DFT results

Compound & Space group & Case & Functional & Remark & Result \\
\hline
tetragonal TaWMo$_{3}$ & I4mm, no. 107 & vanadium-on-tantalum substitution, 20% V & vdW-DF2 & - & mean density of states in a window of roughly ±0.4 eV centred on E$_{F}$ 0.491 states/eV per atom \\
tetragonal Sc$_{2}$Ag$_{3}$ & I4/mmm, no. 139 & - & r²SCAN & - & a-axis lattice constant 3.496 Å; unit-cell parameter c 15.67 Å \\
monoclinic Pt$_{6}$Ni$_{5}$Al & C2/m, no. 12 & - & r²SCAN & - & mean density of states in a window of roughly ±0.4 eV centred on E$_{F}$ 0.894 states/eV per atom; degree of spin polarisation around E$_{F}$ -55.02 %; maximum site-projected spin moment 0.904 Bohr magnetons \\
tetragonal zirconium germanate & P4/nbm, no. 125 & - & PBEsol & doubtful: the cell and its end members may not have kept one structure & energy relative to the composition-weighted average of GeO$_{2}$ and ZrO$_{2}$ in their Pbcn forms -20.02 meV atom⁻¹ \\
orthorhombic Ti$_{5}$B$_{6}$ & Cmmm, no. 65 & zirconium-on-titanium substitution (Zr$_\text{Ti}$) (site 3 of 3), 1 in 20 & PBEsol & - & mean density of states in a window of roughly ±0.4 eV centred on E$_{F}$ 0.499 states/eV per atom \\
tetragonal Ta$_{4}$NiAl & P4/mcc, no. 124 & germanium-on-aluminum substitution (Ge$_\text{Al}$), 1 in 4 & HSE06 & - & mean density of states in a window of roughly ±0.4 eV centred on E$_{F}$ 0.480 states/eV per atom \\
hexagonal SrHg$_{3}$ & P6$_{3}$/mmc, no. 194 & - & r2SCAN-L & - & mean density of states in a window of roughly ±0.4 eV centred on E$_{F}$ 0.546 states/eV per atom \\
tetragonal Sr$_{2}$PdIn$_{2}$Sn$_{4}$ & I4/mmm, no. 139 & (101) surface, 11.4 Å film & HSE06 & - & calculated E$_{g}$ 0.00 eV \\
CdZn3Se3Te & R3m & - & Stillinger-Weber (force field) & - & single-crystal elastic constant C44 28.52 GPa; highest Gamma-point phonon wavenumber of the calculated cell 315.8 cm^-1; Voigt-Reuss-Hill Poisson ratio ν$_{VRH}$ 0.297; polycrystalline P-wave velocity 4.393 km/s; transverse acoustic velocity v$_{T}$ in polycrystalline form 2.362 km/s; elastic Debye temperature θ$_{D}$ 267.0 K \\
tetragonal NaGaGeO$_{4}$ & I-4, no. 82 & neutral fluorine at an interstitial site (F$_\text{i}$), 35-atom cell, from the pure elements & PBEsol+D3 & doubtful: it includes the strain energy of another functional's geometry & E$_{f}$ -0.28 eV \\
monoclinic Mg$_{2}$Cd$_{2}$ZnS$_{3}$Se$_{2}$ & Cm, no. 8 & - & r²SCAN & - & heat of formation -1.12 eV per atom \\
monoclinic PbCdSn$_{2}$Se$_{4}$ & P2/m, no. 10 & neutral tin vacancy defect (v$_\text{Sn}$) (site 2 of 2), 32-atom cell, from the pure elements & r²SCAN & - & E$_{f}$ 0.59 eV \\